compound, symmetry, system, method, remark, E_surf [J/m²]
VCo3, P63/mmc, "(0001) surface, 12.0 Å film", DFT (PBEsol), doubtful, 3.02
Ta3Pd, Cmmm, "(100) surface, 5.2 Å film", HSE12s, doubtful: it includes the strain energy of another functional's geometry, 2.71
S5 Se1 Zn6, P31m, "(101̄0) face, 17.2 Å film", hybrid DFT (HSE06), -, 0.41
Ru1 Zn1 Zr2, P4/mmm, "(110) face, 9.2 Å film", hybrid DFT (HSE06), doubtful: it includes the strain energy of another functional's geometry, 1.85
Ba1 Ga1 Pt1, P4/nmm, "(100) face, 4.6 Å film", rev-vdW-DF2, doubtful: it includes the strain energy of another functional's geometry, 0.60
Ag1 Al3, P4/nmm, "(110) face, 10.2 Å film", EAM (force field), -, 0.97
ScPtGaAl, Cmc21, "(110) surface, 11.5 Å film", r2SCAN+SOC, -, 1.90
Cu3 Sn1, Pm3̄m, "(111) face, 6.6 Å film", DFT (LDA), doubtful: it includes the strain energy of another functional's geometry, 1.04
Cd1 Pb3 S1 Se3, Cm, "(010) face, 4.2 Å film", SevenNet-0 (machine-learned potential), -, 0.12
Pd2AgSn4, R-3m, "(10-11) surface, 11.2 Å film", DFT (r2SCAN), -, 0.67
Cu1 Pt2 Zn1, R3̄m, "(112̄0) face, 6.9 Å film", r2SCAN+SOC, doubtful: it includes the strain energy of another functional's geometry, 1.80
ordered AlP₀.₄Sb₀.₆, Imm2, "(100) face, 6.2 Å film", r2SCAN+SOC, doubtful: it includes the strain energy of another functional's geometry, 0.76
P2 Ru3 Ti1, Pmc2₁, "(010) face, 13.6 Å film", PET-MAD-S 1.6 (machine-learned potential), -, 2.42
Cu2 Ga1 Ti1, Fm3̄m, "(110) face, 8.4 Å film", HSE03, doubtful: it includes the strain energy of another functional's geometry, 1.75
HfS (hafnium monosulfide), I4₁md, "(110) face, 17.9 Å film", r2SCAN+D3(BJ), -, 2.05
Al1 Ir2 Mg2, Immm, "(100) face, 7.8 Å film", DFT (PBEsol), -, 1.94